Formula & Space group & Case & Method & Result & experiment \\
\hline
silicon(IV) chloride (SiCl$_4$) & No. 217 & at 0.5 GPa & rev-vdW-DF2 & onset of the high-absorption region (α ≥ 10/μm) 5.997 eV; power reflection coefficient at 589 nm 7.465 %; index of refraction at 589 nm 1.752; 589 nm extinction coefficient 0.000; index of refraction at 193 nm 2.296; 193 nm extinction coefficient 0.216 & - \\
Ti$_3$V$_2$N$_4$ & No. 12 & at 16 GPa & PET-MAD-S 1.6 (machine-learned potential) & volume per atom 9.3 Å³/atom & - \\
chalcopyrite CdGeAs2 & I-42d & -3.6% biaxial strain in the (100) plane & B3LYP & calculated energy gap 0.73 eV & unstrained CdGeAs2 (chalcopyrite, I-42d): band gap 0.55 eV \\
Pd$_5$Pt & No. 189 & - & r2SCAN & calculated energy gap 0.00 eV & - \\
YNb2Al4 & I4/mmm & - & MACE-MPA-0 (machine-learned potential) & elastic modulus C$_{44}$ 59.72 GPa; Poisson's ratio ν$_H$ in the Hill approximation 0.256; polycrystalline longitudinal sound velocity 6.407 km/s; v$_t$ (polycrystal) 3.667 km/s; Debye temperature derived from elastic moduli 457.7 K & - \\
Ti$_3$Pt$_2$NiGe$_3$ & No. 156 & - & PBEsol & Debye temperature derived from elastic moduli 362.0 K & - \\
PtZn$_2$Al & No. 194 & - & optB86b-vdW & formation energy per atom -0.51 eV/atom & - \\
CH7F5N6O2S & P-1 & at 3 GPa & HSE06+D3(BJ) & calculated energy gap 4.68 eV & - \\
C6H4BClF3PO2 & C2/c & - & r2SCAN+D3(BJ)-ATM & volume per atom 13.4 Å³/atom & - \\
ZrSnO$_4$ & No. 113 & - & HSE06 & calculated energy gap 4.53 eV & - \\
C$_6$H$_2$B$_2$Cl$_2$S$_4$ & No. 2 & at 2 GPa & HSE06+D3 & calculated energy gap 4.08 eV & - \\
Co$_4$PdCu & No. 174 & - & r2SCAN & elastic modulus C$_{13}$ 121.2 GPa; elastic modulus C$_{33}$ 351.6 GPa; elastic modulus C$_{44}$ 66.84 GPa; largest atomic spin magnetic moment 2.022 Bohr magnetons; local orbital moment on the most magnetic species 0.086 Bohr magnetons; Poisson's ratio ν$_H$ in the Hill approximation 0.373 & - \\